perovskite YAlO3, stress-free, space group Pnma, pseudocubic axes a ≤ b ≤ c | r²SCAN+rVV10 | lattice constant a: 3.681 Å | b-axis length: 3.705 Å | c-axis length: 3.705 Å | V/f.u.: 50.53 Å3
m-hafnium oxide, Be on the Hf site, q = -2, Be relaxed off-site to a vacancy–interstitial-like geometry, no electron–phonon scattering, defect density 1e20 cm⁻³ | HSE06 (partly with r²SCAN force constants) + T-matrix and Boltzmann transport (remark: the same calculation in r2SCAN missed its lab check on dopants that give free carriers; the host's anharmonic force constants fit less well than usual) | average phonon-defect relaxation rate 1/τ at 1.5 THz, mass mismatch only: 0.86 ns⁻¹ | average phonon-defect relaxation rate 1/τ at 2 THz, mass mismatch only: 2.6 ns⁻¹ | average phonon-defect relaxation rate 1/τ at 3 THz, mass mismatch only: 14 ns⁻¹ | average phonon-defect relaxation rate 1/τ at 4 THz, mass mismatch only: 38 ns⁻¹ | average phonon-defect relaxation rate 1/τ at 6 THz, mass mismatch only: 53 ns⁻¹ | average phonon-defect relaxation rate 1/τ at 8 THz, mass mismatch only: 17 ns⁻¹
a single Ta adatom at an A step (with a square microfacet) of Ru(0001) | r²SCAN+rVV10 (remark: this method missed its lab check on metal adatoms; the slab's magnetism may be an artefact) | adatom binding energy at the foot of the step, relative to the free atom (negative if bound): -9.069 eV
surface reaction CH₂NH₂_ads → CHNH₂_ads + H_ads on CoSi(100), Co/Si termination | optB88-vdW//rev-vdW-DF2 (remark: not checked against measurements) | reaction energy with each species adsorbed separately: 0.35 eV
atomic Cl adsorbed on Al-terminated θ-CuAl2(001) precovered with 2.7 Al per nm², A = 1.46 nm² | RPBE//rev-vdW-DF2 (remark: the same calculation in rev-vdW-DF2 missed its lab check on clean surfaces) | adsorption energy ΔE_ads (exothermic negative): -3.91 eV | shift in adsorption energy vs. the clean surface (positive if weaker): -0.33 eV
single Cu atom on freestanding pristine hexagonal bilayer SiO₂ | HSE06+rVV10 on r²SCAN+rVV10 geometries (remark: the same calculation in r2SCAN+rVV10 missed its lab check) | adsorption energy at the most stable site, relative to the isolated atom (positive = bound): 0.21 eV | transition-state energy relative to the isolated atom, for passage through the sheet: 0.17 eV
Al,Ga-codoped t-Hf₀.₅Zr₀.₅O₂ (P42/nmc) with 3.12% Al and 3.12% Ga on the cation sublattice and 1.56% of O sites vacant for charge compensation, stress-free, Hf₁₅Zr₁₅AlGaO₆₃ SQS supercell, one configuration | r²SCAN+rVV10 (remark: this method missed its lab check; the tetragonal cell is distorted, and is tetragonal only on average; the cell is held, and may deform if free; linear only in small fields; the atoms moved further after the cell was relaxed, which leaves some stress) | one third of the trace of the static dielectric tensor at fixed strain: 42.9 | smallest principal component of the clamped static dielectric tensor: 19.1 | intermediate principal static dielectric constant at constant strain: 51.7 | ε_max^S (static, largest principal value): 57.8
gas-phase reaction Ni(acac)2 + HF → NiF(acac) + Hacac, acac: acetylacetonato | transition-state theory on ωB97M-V//PBE0-D3(BJ) (remark: not checked against measurements; the saddle lies below the separated products; unsure, as CCSD(T) disagrees; spin-contaminated; a ground state's spin is unsure; the products need a change of spin; the barrier from the reactants' complex may be much higher) | log10 of the rate per molecule in s⁻¹ at a co-reactant partial pressure of 100 Pa and 200 °C: -0.3 | log10 of the rate per molecule in s⁻¹ at a co-reactant partial pressure of 100 Pa and 300 °C: 0.3 | log10 of the rate per molecule in s⁻¹ at a co-reactant partial pressure of 100 Pa and 400 °C: 0.8